Computed values

Q: What does TASK on r2SCAN geometries give for anatase TiO<sub>2</sub> (I41/amd) with Cl at 0.781% of the O positions and a dopant density of 4.6 × 10²⁰ /cm³ (neutral dopant array, unrelaxed cell (undoped r2SCAN lattice), site symmetry m, SOC off) (remark: the same calculation in HSE06 missed its lab check; another form is close in energy, and other methods may prefer it)?
A: The m*<sub>opt</sub> (undoped host, rigid bands, same electron concentration) is 0.811 m_0 and the unscreened intraband plasma energy ħω_p of the dopant-free host with the Fermi level rigidly shifted to the same electron density is 0.881 eV.

Task: estimate the HSE06 on r2SCAN geometries result for boron arsenide (space group F-43m, no. 216) ((111)[11-2] shear superimposed on a constant hydrostatic tensile stress of 2 GPa, other stress components relaxed, stress and strain relative to the hydrostatic state) (remark: not checked against measurements; another distortion may set in much earlier).
Answer: theoretical shear strength estimated at the r2SCAN peak-stress strain 21.6 GPa

Q: What does HSE06 ΔSCF on r2SCAN+rVV10 geometries give for a surface Ga atom (bonded to 3 As, and to Cl of the adsorbate; 0.5 Å below the adsorbate-free surface's top heavy atom) beside intact adsorbed ZrCl4 on GaAs(110) (clean surface) (coverage = 0.74/nm2) (remark: its lab check passed, but had no case like this)?
A: The Ga 2p3/2 chemical shift referenced to the substrate's own Ga 2p3/2 line is 0.22 eV.

Task: estimate the PBEsol + non-self-consistent spin-orbit coupling on rescaled r2SCAN geometries result for a freestanding 1.86-nm-thick (110)-oriented thin film of ruthenium monosilicide (space group Pm-3m, no. 221) (9-monolayer film, J ∥ [1-10], 300 K) (remark: not checked against measurements).
Answer: ballistic conductance per width G/W at -0.2 eV relative to the Fermi level 11.2 G₀/nm, ballistic conductance per width G/W at -0.1 eV relative to the Fermi level 10.8 G₀/nm, ballistic conductance per width G/W at +0.1 eV relative to the Fermi level 9.38 G₀/nm and ballistic conductance per width G/W at +0.2 eV relative to the Fermi level 8.37 G₀/nm

Task: estimate the rev-vdW-DF2 on r2SCAN+rVV10 geometries result for one N2 molecule in amorphous-phase TiO<sub>2</sub> (lowest-energy site in one cell, centered 2.24 Å from the nearest atom of the pristine glass, shortest contact N–Ti 2.36 Å) (remark: not checked against measurements; a learned potential made the glass; bonds of the glass change).
Answer: E<sub>sol</sub> (vs. free gas, < 0 if bound) 1.30 eV

Task: estimate the binary-encounter-Bethe (BEB) theory on G0W0 levels//ωB97X-D3(BJ) result for gaseous GeH3(OMe) (name: methoxygermane) (remark: this method missed its lab check).
Answer: maximum total EI cross section 9.31 Å²

Task: estimate the HSE result for Co on Al's site in YAl3N4 (space group Cm) (an ordered alloy, on the 2a site with 4 N neighbours at a mean 1.96 Å) (remark: this method missed its lab check).
Answer: lower end of the stable charge-state range -1 e

Task: estimate the r2SCAN+rVV10 with HSE06 band edges result for a tin-for-zinc substitution (Sn<sub>Zn</sub>) in ordered Mg<sub>0.5</sub>Zn<sub>0.5</sub>Se (space group P-4m2, no. 115) (ordered structure, atoms exchanged with the bulk elements) (remark: not checked against measurements).
Answer: E<sub>form</sub> (E<sub>F</sub> at midgap) 1.81 eV and defect charge state q (E<sub>F</sub> at midgap) 1 e